First-principles data

r²SCAN+U+rVV10 predicts that BiCrI6 (C2, #5) has a valence band edge splitting ΔE_v between spin channels of 0.08 eV and a width of the fully spin-polarized energy window above the CBM of 1.71 eV.